Simulation summary

| Crystal | Symmetry | System | Method | Remark | Result |
|---|---|---|---|---|---|
| MgTi$_{2}$O$_{4}$ | Cmcm, #63 | - | r²SCAN | - | atomic volume 9.8 Å3/atom |
| Mg$_{6}$SnO$_{8}$ | Fm-3m, #225 | (001) in-plane biaxial strain of +1.5%, no out-of-plane cell relaxation | r2SCAN0 | - | calculated E$_{g}$ 6.57 eV |
| MnZnF4 | P-1 | - | GGA-PBEsol | not the ground state | bulk modulus 91 GPa |
| Sn$_{2}$VSe$_{5}$Te | P3m1, #156 | - | DFT-LDA | - | magnetization M 0.13 μ_B/atom |
| V$_{2}$Os | P-3m1, #164 | - | HSEsol | - | calculated E$_{g}$ 0.00 eV |
| Na$_{2}$BaNb$_{2}$O$_{7}$ | I4/mmm, #139 | - | DFT-LDA | - | E$_{form}$ -3.01 eV/atom |
| ZrScZn$_{4}$ | P6$_{3}$mc, #186 | - | PET-OMAD-S (machine-learned potential) | - | lowest zone-centre optic mode frequency (negative when imaginary) 88.03 cm-1 |
| C40 MoSi$_{2}$ | - | -1.5% [0001] uniaxial strain | SOGGA11 | - | strain energy 3.049 meV atom⁻¹; uniaxial normal stress (compression negative) -4.781 GPa |
| KNaTl$_{2}$Cl$_{8}$ | I-4, #82 | - | HSE | - | calculated lowest direct bandgap 3.516 eV |
| Ti$_{3}$Pt$_{2}$NiSi$_{3}$ | P3m1, #156 | -1% [11-20] uniaxial strain | AK13 | - | calculated E$_{g}$ 0.93 eV |
| Ca$_{5}$Pt$_{2}$Sn | I4/mcm, #140 | - | HSE | - | atomic volume 28.0 Å3/atom |
| Fe$_{2}$Pd$_{8}$Ga | C2/m, #12 | - | PET-OMat-S (machine-learned potential) | - | lowest zone-centre optic mode frequency (negative when imaginary) 83.17 cm-1 |